Computed values

With r2SCAN+rVV10, we obtain for the reaction HfCl4 → HfCl3* + Cl* at a full inhibitor layer of (dimethylamino)trimethylsilane (bound by SiMe3(NMe2) → SiC5H14N* + ½ H2; 2.0 per nm²), less one molecule per cell, on pristine Co(0001) (1.47 nm² cell) (remark: not checked against measurements; from a constrained structure, not a true saddle) an apparent barrier (transition state vs. separated reactants) of -2.41 eV, a surface reaction barrier starting from the adsorbed state of 0.12 eV and a TS energy on the inhibited surface relative to that on the uninhibited surface, each at its best site of -0.34 eV.
With HSE06 on r2SCAN+rVV10 geometries, we obtain for Mg_Ti–V_O at the 180° (100) DW in t-PbTiO3 (with a and b clamped to SrTiO3, charge 0, defect at (0.5, 0.5, 0.5) and (0.5, 0, 0.5) of the non-polar parent's cell, one defect per 65 Å² of wall) (remark: not checked against measurements) an E_b to the domain wall (positive if attractive) of 0.536 eV and an absolute energy difference between the two domains of 0.001 eV.
Calculations on ThCr2Si2-type Ir2YSi2 with r2SCAN + SOC (remark: not checked against measurements) yield a Sharvin conductance per unit area through the (001) plane of 0.535 ×10¹⁵ S/m², a Sharvin conductance per unit area through the (100) plane of 0.382 ×10¹⁵ S/m², a Sharvin conductance per unit area through the (110) plane of 0.363 ×10¹⁵ S/m², a Sharvin conductance per unit area through the (101) plane of 0.411 ×10¹⁵ S/m², a Sharvin conductance per unit area through the (111) plane of 0.390 ×10¹⁵ S/m² and a direction-averaged specific Sharvin conductance of 0.437 ×10¹⁵ S/m².
With DFT (r2SCAN), we obtain for V_Ir–Ag_Ir in iridium (in the lowest form on its migration path) (remark: the same calculation in PBEsol missed its lab check) a minimum principal component of the elastic dipole tensor (positive = expansive) of -8.4 eV, an intermediate eigenvalue of the elastic dipole tensor (positive for lattice expansion) of -6.4 eV and a largest principal value of the elastic dipole tensor (positive for lattice expansion) of -5.2 eV.
Calculations on an O atom (neighbours Ga at 1.84 Å (which has 4 O), Ga at 1.85 Å (4 O), Ga at 2.15 Å (5 O)) in amorphous Ga-Zn oxide (Ga:Zn = 5:1) (defect-free, quenched sample 1) with HSE06 ΔSCF on r2SCAN geometries (remark: not checked against measurements; a learned potential made the glass) yield an O 1s core-level shift (CLS) from the mean O binding energy in the pristine film of -0.26 eV.
With ωB97X-D3(BJ), we obtain for gaseous IrCl2Br (name: bromodichloroiridium) a mode 1 harmonic frequency (6 modes sorted low to high) of 84 cm-1, a mode 2 harmonic frequency (6 modes sorted low to high) of 100 cm-1, a mode 3 harmonic frequency (6 modes sorted low to high) of 114 cm-1, a mode 4 harmonic frequency (6 modes sorted low to high) of 294 cm-1, a mode 5 harmonic frequency (6 modes sorted low to high) of 412 cm-1 and a mode 6 harmonic frequency (6 modes sorted low to high) of 424 cm-1.
Calculations on (Zn, Zr)-codoped w-Al0.75Sc0.25N with Zn on 8.33% and Zr on 8.33% of cation sites (stress-free, one quasi-random Al28Sc12Zr4Zn4N48 cell) with r2SCAN+rVV10 yield a V per cation of 23.48 Å³, a c/a ratio of 1.527 and a mean wurtzite u value of 0.3956.
With transition-state theory with Eckart tunneling on ωB97M-V//ωB97X-D3(BJ), we obtain for the gas-phase abstraction Co(tmeda)Cl2 + H → Co(tmeda)Cl + HCl (tmeda: tetramethylethylenediamine) (remark: not checked against measurements; in ωB97M-V at 300 °C it's limited by collisions, so only an upper bound; overstated, as the saddle lies below the reactants) a log₁₀[k_∞(100 °C)/(cm³ molec⁻¹ s⁻¹)] of -8.7, a log₁₀[k_∞(200 °C)/(cm³ molec⁻¹ s⁻¹)] of -8.6, a log₁₀[k_∞(300 °C)/(cm³ molec⁻¹ s⁻¹)] of -8.6 and a log₁₀[k_∞(400 °C)/(cm³ molec⁻¹ s⁻¹)] of -8.6.
With detailed balance with unit sticking on RPBE//rev-vdW-DF2, we obtain for Cu(111) with adsorbed PH3 (remark: the same calculation in rev-vdW-DF2 missed its lab check on binding energies) a log10 of the desorption rate constant in s⁻¹ at 200 °C of 13.0, a log10 of the desorption rate constant in s⁻¹ at 300 °C of 13.3 and a log10 of the desorption rate constant in s⁻¹ at 400 °C of 13.4.
Calculations on thermal ALD of RuSi on Ru/Si-terminated CsCl-type RuSi(110) from Ru(tmm)(CO)3, then SiCl4, then H2 (doses: 10 Pa for 2 s then 100 Pa for 10 s then 100 Pa for 10 s, with 5 s purges, tmm: trimethylenemethane) with a mean-field microkinetic model on optB88-vdW//rev-vdW-DF2 (worse than guessing on published processes) (remark: this model missed its lab check; the model has no sink for the precursor's carbon, so any that stays limits growth; some by-products' volatility is assumed; no growth of RuSi; that may be false, as this functional puts deposition too far uphill; not yet steady) yield a net areal density of Ru atoms added per cycle at 100 °C of 0.00 atoms/nm², a net areal density of Si atoms added per cycle at 100 °C of 0.024 atoms/nm², a net areal density of Ru atoms added per cycle at 200 °C of 0.00 atoms/nm² and a net areal density of Si atoms added per cycle at 200 °C of 0.0057 atoms/nm².
Calculations on the γ-line for a rigid shift of 1/2[1-10] on the (110) plane of titanium nitride in Fm-3m, no. 225 (under 2% compressive biaxial strain in the plane) with LDA on r2SCAN geometries (remark: not checked against measurements) yield an unstable stacking energy, atoms relaxed only perpendicular to the fault plane of 1763 mJ/m².
With ωB97M(2)//PBE0-D3(BJ), we obtain for the gas-phase reaction CH3C(CH3)O → CH3C(CH2)O + H (remark: not checked against measurements) a ΔH_rxn at 298 K of 405.4 kJ mol⁻¹.
Calculations on the etch step (*Si)2(*SiH)SnF + HF(g) + H2O(g) → (*Si)(*SiH)SnF2 + *SiH + H2O(g) (HF breaking the Sn-Si back bond, with H2O as the proton's relay; Sn in place of the reacting Si atom) on Si(100)-(2×1):H with one H on each dimer atom (1.18 nm² cell) with r2SCAN+rVV10 (remark: not checked against measurements) yield a joint adsorption energy of both molecules prior to reaction, with negative values for bound states of -1.14 eV, an energy of reaction between the separated reactants and the separated products of -0.13 eV, an energy of the adsorbed products relative to the separated reactants, before desorption of -0.67 eV and a product desorption energy of 0.54 eV.
With DFT (r2SCAN), we obtain for an O atom (bonded to 3 In; 2.86 Å from the defect) at an O vacancy (charge +2; the missing O was bonded to 3 In and 1 Ga; nearest metals In at 2.1 Å, In at 2.5 Å, In at 2.5 Å, Ga at 2.8 Å and Ga at 3.7 Å) in a-In–Ga–Zn–O with cation ratio In:Ga:Zn = 3:2:1 (remark: such values missed their lab check; a learned potential made the glass) a ¹⁷O quadrupole coupling constant (C_Q) of 5.94 MHz and an EFG asymmetry parameter η of 0.08.
With HSE06 on r2SCAN+rVV10 geometries, we obtain for P21/c HfO2 co-doped with 3.12% Y and 3.12% Sc on the cation sublattice, charge-compensated by vacancies on 1.56% of O sites (stress-free, one quasi-random Hf30YScO63 cell) (remark: not checked against measurements) a theoretical bandgap energy (counting any defect levels) of 5.2 eV.
With CCSD(T)//ωB97X-D3(BJ), we obtain for the gas-phase dissociation TiCp(OH) → Ti(OH) + Cp (remark: not checked against measurements; a ground state's spin is unsure) a bond dissociation energy (BDE) at 0 K of 4.85 eV.
Calculations on a C atom (bonded to 3 H and C; one of 4 alike) of intact adsorbed SiH3(NiPr2) on bare Mo(110) surface (coverage 0.89 per nm²) with PBEsol ΔSCF on r2SCAN+rVV10 geometries (remark: not checked against measurements; at best metastable, as a reacted form is lower) yield an E_B(C 1s) + Φ(adsorbate-free surface) − E_B(C 1s, C bonded to 3 H and C in SiH3(NiPr2) gas) of -0.69 eV.
With RPBE on rescaled rev-vdW-DF2 geometries, we obtain for substitutional Ag on one Si site 3.0 Å below the Si-terminated NiSi2(111) surface (remark: the same calculation in rev-vdW-DF2 missed its lab check on pure metals) a substitutional energy of Ag at the Si site (μ_Ag and μ_Si from the pure solids) of 0.69 eV and an E_segr from a like site at 4.6 Å depth to this site (negative if exothermic) of 0.04 eV.
Calculations on an N atom (in a molecule with no bond to the surface; bonded to 2 H and C; accepting an H bond from O, donating an H bond to O) of intact adsorbed aniline on α-cristobalite SiO2(101) surface with 4.9 single silanol groups per nm² (coverage 0.61 per nm²) with r2SCAN ΔSCF on r2SCAN+rVV10 geometries (remark: not checked against measurements) yield a N 1s core-electron binding energy shift ΔCEBE relative to N with 2 H and C as bonded neighbours in aniline vapour of 0.01 eV, an initial-state part of the N 1s shift (relative to N bonded to 2 H and C in gaseous aniline) of 0.77 eV and a final-state (screening) part of the N 1s shift (relative to N bonded to 2 H and C in gaseous aniline) of -0.76 eV.
With ωB97M-V//ωB97X-D3(BJ), we obtain for the gas-phase reaction SiHClI⁻ → SiHCl + I⁻ (remark: not checked against measurements) a dissociation energy at 0 K of 1.46 eV.
With DFT (r2SCAN), we obtain for H_i at the 30° Shockley partial in germanium in Fd-3m, no. 227 (Burgers vector 1/6⟨112⟩, line along ⟨110⟩, glide plane (111), core structure: glide set, with its core atoms paired along the line, one defect per 16.1 Å of line) (remark: this method missed its lab check in Si) a defect–dislocation binding energy at midgap E_F, q = -1 at the core and q = +1 in the bulk, positive for attraction of 0.66 eV, an E_b to the dislocation (q = +1, E_b > 0 attractive) of 0.66 eV and an E_b to the dislocation (q = -1, E_b > 0 attractive) of 0.90 eV.
With optB88-vdW//rev-vdW-DF2, we obtain for AlB2-type scandium diboride in P6/mmm, no. 191 (remark: not checked against measurements) a heat of formation at 298 K from harmonic phonons of -0.896 eV/atom.
With ωB97M-V//PBE0-D3(BJ), we obtain for the gas-phase reaction Al(C2H5)2(acac) → Al(C2H5)(acac) + C2H5 (acac: acetylacetonate) (remark: not checked against measurements) a ΔH_rxn at 298 K of 312.4 kJ mol⁻¹.
Calculations on N at the coincidence interface of Mo(110) with bcc Ta(110) (one solute atom per 0.63 nm², matched at 9:8 surface cells, rotated by 19.5°, Ta strained by 1.1% and 1.1%) with DFT (PBEsol) (remark: the same calculation in r2SCAN missed its lab check; an idealized interface, with no sites tried inside the Ta; an atom of the conductor has entered the other material) yield a ΔW_sep per solute atom (Rice-Wang), solute on the Ta fracture surface, negative for embrittlement of -1.66 eV.
With G0W0@r2SCAN + r2SCAN relaxation energies, we obtain for the Ge_Ca defect in cubic calcium fluoride (remark: a charge may not be stable; the host's gap may be too narrow; not converged with the cell's size; not checked against measurements) a (0/-) defect level above the top of the valence band of 9.72 eV and a (-/2-) defect level above the top of the valence band of 9.66 eV.
Calculations on a Si dangling bond (backed by three O) with added H near the interface of SiO2 on Si(001) (model 2) (2.6 Å into the amorphous SiO2 from interface 1) with HISS (remark: one site in one model; its depth differs with its charge; a lower structure may be missing; the same calculation in HSE06 missed its lab check) yield a H binding energy with respect to the isolated atom, Fermi energy at the valence-band edge of Si (positive if binding is favourable) of 4.26 eV.
Calculations on oxygen-deficient Ga-doped rutile TiO2 (2 Ti-site Ga and 1 O vacancy in 8 f.u.) (lowest arrangement found, (001) film at 0% biaxial strain, space group Cm, the ideal rutile cell's axes a ≤ b) with PBEsol on r2SCAN+rVV10 geometries (remark: not checked against measurements) yield an average a-axis dynamical effective charge of gallium of 3.22 e, a mean Born charge of gallium in the b direction of 3.22 e, an average Born effective charge of Ga along the c axis of 3.99 e, an average a-axis dynamical effective charge of titanium of 5.80 e, a mean Born charge of titanium in the b direction of 5.80 e and an average Born effective charge of Ti along the c axis of 6.64 e.
Calculations on antipolar Pbca-HfO2 with 12.5% of the host cations replaced by silicon (stress-free, one quasi-random Hf28Si4O64 cell) with DFT (PBEsol) (remark: not checked against measurements) yield a shortest pseudocubic lattice parameter of 4.971 Å, a b_pc (a_pc ≤ b_pc ≤ c_pc) of 5.047 Å and a longest pseudocubic lattice parameter of 5.136 Å.
With r2SCAN+rVV10, we obtain for the reaction N-AlMeCl* + H → N-AlCl(CH2)* + H2 (hydrogen abstraction by a radical; following N-H* + AlMe2Cl → N-AlMeCl* + CH4; the grafted Al is bonded to one N and one NH2 of the surface) on AlN(10-10) passivated with one NH2 group per top-layer Al and one H atom per top-layer N (0.93 nm² cell) an energy of the slab's highest occupied state with respect to vacuum prior to reaction of -5.77 eV, a slab LUMO energy relative to vacuum before the reaction step of -1.59 eV and an outward dipole moment of the cell at the transition state relative to the unreacted surface of -0.11 e Å.
Calculations on Hf(NEt2)4 adsorbed on Si0.5Ge0.5(100)-(2×1), with one H on each dimer atom (coverage 0.41 per nm², intact) with r2SCAN+rVV10 (remark: not checked against measurements; one random arrangement of the alloy) yield an adsorption energy, defined as E(adsorbate/surface) − E(surface) − E(free adsorbate) of -0.79 eV.
With hybrid DFT (HSE06), we obtain for V_O defect in the interface region of a-Al2O3 on a-InGa3Zn2O8 (0.4 Å into the amorphous Al2O3 from interface 2, total charge 0, reaction: among the atoms of the O vacancy + H2, a step that breaks Ga-H, Zn-O, Zn-O, O-Al and O-H and forms Ga-H, Zn-O, Zn-O, O-Al, Al-H, Al-O and Al-H) (remark: one path at one site in one model; not checked against measurements) a ΔE_FS vs. neutral site + H2(g) of 0.00 eV.
Calculations on the Li_i defect in LiAl3 in Pm-3m, no. 221 with r2SCAN + dilute-defect thermodynamics (remark: not checked against measurements; a host atom left its site as it relaxed) yield an effective defect formation energy in the stoichiometric compound at low temperature of 2.14 eV.